Calculated properties

Sr3LaAl3TaO12 [Amm2] / r2SCAN meta-GGA / DOS at EF with SOC: 0.26 per eV per atom
BaIr2GeB [I4mm] / r2SCAN meta-GGA / density of states at the Fermi energy: 0.54 per eV per atom
La3Mg3Pt2In [P-62m] / r2SCAN meta-GGA / CIE L*: 79 / colour parameter a*: 0.00 / color parameter b*: 4 / CIELAB chroma C*: 4
CaAl3 [R-3m] / r2SCAN meta-GGA / wavelength at the reflectance minimum: 470 nm / reflectance at the dip: 65 %
RbCa(CO3)F [P-62m] / r2SCAN shifted to the HSE06 gap / RI (long-wavelength limit): 1.54 / ε_inf: 2.36 / optical constant n at 589 nm: 1.55 / long-wavelength birefringence: 0.101 / birefringence at 589 nm: 0.107 / constringence: 72
FeCo4Ir [P4/mmm] / r2SCAN meta-GGA / density of states at the Fermi energy: 0.66 per eV per atom
Ti5Sn3As [P6_3/mcm] / r2SCAN meta-GGA / 3d orbital population per Ti atom (occupied states): 3.0 / normalized first moment of the occupied Ti 3d projected density of states about EF: -1.60 eV / 5s orbital population per Sn atom (occupied states): 1.4 / normalized first moment of the occupied Sn 5s projected density of states about EF: -7.97 eV / 5p orbital population per Sn atom (occupied states): 3.1 / normalized first moment of the occupied Sn 5p projected density of states about EF: -2.94 eV
La8Au2Zn [C2/m] / r2SCAN meta-GGA / ΔEf: -0.40 eV per atom
PdAsS [Pmn21] / r2SCAN meta-GGA / ΔEf: -0.38 eV per atom
RbLiHgF4 [P21/m] / r2SCAN meta-GGA / ΔEf: -2.41 eV per atom
BaIn2Te4 [P4/nbm] / r2SCAN+rVV10 / 5p orbital population per Ba atom (occupied states): 6.0 / normalized first moment of the occupied Ba 5p projected density of states about the VBM: -12.90 eV / 5s orbital population per In atom (occupied states): 1.1 / normalized first moment of the occupied In 5s projected density of states about the VBM: -5.50 eV / 5p orbital population per In atom (occupied states): 1.7 / 5s orbital population per Te atom (occupied states): 1.8
Fe3Ni6Al [P2_1/m] / r2SCAN meta-GGA / shortest Ni–Al distance: 2.43 Å / closest Ni–Ni contact distance: 2.43 Å / shortest Fe–Ni distance: 2.46 Å
Cs2AgNbS4 [Fddd] / r2SCAN+rVV10 / Bader partial charge averaged over Cs sites: 0.83 e / Bader partial charge averaged over Ag sites: 0.29 e / Bader partial charge averaged over Nb sites: 1.88 e / Bader partial charge averaged over S sites: -0.96 e
Pb2SnCl6 [P4_2/mnm] / HSE06 hybrid DFT / computed lowest direct bandgap: 3.27 eV / computed band gap with SOC: 2.70 eV / computed smallest direct gap including spin–orbit coupling (SOC): 2.70 eV
La2NiGe [Pnma] / r2SCAN meta-GGA / shortest Ni–Ge distance: 2.53 Å / shortest La–Ni distance: 2.77 Å
UBi [R-3m] / r2SCAN+rVV10 / real part ε1 of the complex permittivity for 633 nm light: 8.2 / ε2 at 633 nm: 10